BaS2 (space group #15), neutral lithium interstitial, Ba-rich environment, 24 atoms per supercell | SevenNet-l3i5 (machine-learned potential) | defect formation energy: -0.57 eV
hexagonal WSi2 (space group P6222), neutral H interstitial, 27-atom cell, W-rich | GGA-PBEsol (remark: doubtful: it includes the strain energy of another functional's geometry) | defect formation energy: 1.90 eV
MgCu2-type SrPt2, neutral strontium monovacancy, Pt-rich environment, 24 atoms per supercell | r²SCAN | defect formation energy: -0.76 eV
Mo4AlCP2 (space group #164), neutral molybdenum monovacancy (next to 3 P), pure-element reservoirs, 32-atom supercell | PET-OMat-S (machine-learned potential) | defect formation energy: 1.51 eV
PbSi3C4 (space group Pmm2), neutral C vacancy (next to 2 Si), 32-atom cell, from the pure elements | GGA-PBEsol | defect formation energy: 0.78 eV
LaYAlGaO6 (space group #146), neutral gallium-on-lanthanum antisite defect, pure-element reservoirs, 40-atom supercell | revTPSS (remark: doubtful: it includes the strain energy of another functional's geometry) | defect formation energy: 6.37 eV
Ga2Al3P3As2 (space group #8), neutral gallium monovacancy (next to 2 As and 2 P), pure-element reservoirs, 30-atom supercell | PBE+D3(BJ) (remark: doubtful: it includes the strain energy of another functional's geometry) | defect formation energy: 4.22 eV
fcc Ir (space group Fm-3m), neutral Ir vacancy, 27-atom cell, from the pure elements | GGA-PBEsol (remark: doubtful) | defect formation energy: 2.37 eV [measured: Ir (Fm-3m): vacancy formation energy = 1.97 eV]
Pb4SSeTe2 (space group Pmm2), neutral Pb vacancy (site 3 of 4), 32-atom cell, from the pure elements | PET-OMat-S (machine-learned potential) | defect formation energy: 1.76 eV
Mo2Ag2Cu (space group #107), neutral silver-on-copper antisite defect, pure-element reservoirs, 25-atom supercell | r²SCAN | defect formation energy: 0.57 eV
Sr4Au4AsPBi2 (space group #44), neutral gold monovacancy (next to 2 As and 1 P), pure-element reservoirs, 24-atom supercell | GGA-PBEsol (remark: doubtful) | defect formation energy: 0.75 eV
Hf3Ge2 (space group P4/mbm), neutral N interstitial, 30-atom cell, Hf-rich | RPBE (remark: doubtful: it includes the strain energy of another functional's geometry) | defect formation energy: -2.04 eV
MgZnSiO4 (space group #74), neutral magnesium monovacancy, pure-element reservoirs, 28-atom supercell | GGA-PBEsol | defect formation energy: 8.16 eV
chalcopyrite CdSnAs2 (space group #122), neutral arsenic-on-tin antisite defect, pure-element reservoirs, 32-atom supercell | r²SCAN | defect formation energy: 1.27 eV
In5GaAs6 (space group #38), neutral indium monovacancy (next to 6 As), pure-element reservoirs, 24-atom supercell | GGA-PBEsol | defect formation energy: 0.84 eV
In3GaSe3S (space group #156), neutral indium-on-selenium antisite defect (site 1 of 3), pure-element reservoirs, 32-atom supercell | PBE+D3 (remark: doubtful: it includes the strain energy of another functional's geometry) | defect formation energy: 2.48 eV
wurtzite AlP (space group #186), neutral phosphorus-on-aluminum antisite defect, P-rich environment, 36 atoms per supercell | DFT-LDA | defect formation energy: 1.59 eV
milotaite (PdSbSe), neutral selenium monovacancy, pure-element reservoirs, 24-atom supercell | PET-OMat-S (machine-learned potential) | defect formation energy: 1.45 eV
ReTcO6 (space group #123), neutral oxygen monovacancy (next to 2 Re), pure-element reservoirs, 32-atom supercell | GGA-PBE | defect formation energy: 3.30 eV
MgZn3O4 (space group #25), neutral oxygen monovacancy (next to 1 Mg and 3 Zn), biaxially strained by -1% in the (001) plane, supercell of 32 atoms, pure-element chemical potentials | DFT-LDA (remark: doubtful: it includes the strain energy of another functional's geometry) | defect formation energy: 5.05 eV
TaNbRu6 (space group #123), neutral ruthenium monovacancy (next to 4 Nb and 8 Ru), pure-element reservoirs, 32-atom supercell | MS2 (remark: doubtful: it includes the strain energy of another functional's geometry) | defect formation energy: 2.62 eV
GeSiO4 (space group #4), neutral silicon monovacancy, pure-element reservoirs, 24-atom supercell | PBEsol+D3(BJ) (remark: doubtful: it includes the strain energy of another functional's geometry) | defect formation energy: 14.68 eV
Sc3In2N5 (space group #12), neutral oxygen interstitial, pure-element reservoirs, 30-atom supercell | GGA-PBEsol | defect formation energy: 0.63 eV
W4GeSi7 (space group #38), neutral silicon monovacancy (site 5 of 5), pure-element reservoirs, 24-atom supercell | DFT-LDA (remark: doubtful: it includes the strain energy of another functional's geometry) | defect formation energy: 3.06 eV
WMo3Se4Te4 (space group #44), neutral tungsten-on-molybdenum antisite defect (next to 3 Se and 3 Te), pure-element reservoirs, 24-atom supercell | rVV10 | defect formation energy: 0.51 eV
WMo3S8 (space group P-6m2), neutral W-on-Mo antisite (site 2 of 2), 48-atom cell, from the pure elements | PET-OMAD-S+D3(BJ) (machine-learned potential) | defect formation energy: 0.17 eV
WMoSe2Te2 (space group #156), neutral tungsten monovacancy, pure-element reservoirs, 24-atom supercell | LAK (remark: doubtful: it includes the strain energy of another functional's geometry) | defect formation energy: 2.96 eV
Si4CGe3 (space group #6), neutral carbon monovacancy (site 1 of 2), pure-element reservoirs, 32-atom supercell | PET-OMat-S (machine-learned potential) | defect formation energy: 0.23 eV
SnSiO4 (space group #7), neutral oxygen monovacancy (site 3 of 4), pure-element reservoirs, 24-atom supercell | PBE+D3 | defect formation energy: 3.15 eV
Sc2GaAlS6 (space group #146), neutral scandium monovacancy (site 2 of 2), pure-element reservoirs, 30-atom supercell | r²SCAN (remark: doubtful: it includes the strain energy of another functional's geometry) | defect formation energy: 9.05 eV
Cu2Al3 (space group #2), neutral copper monovacancy, Cu-rich environment, 35 atoms per supercell | GGA-PBEsol | defect formation energy: 0.87 eV
Mg3ZnO4 (space group #6), neutral oxygen monovacancy (site 2 of 4), pure-element reservoirs, 32-atom supercell | MACE-MPA-0 (machine-learned potential) | defect formation energy: 5.92 eV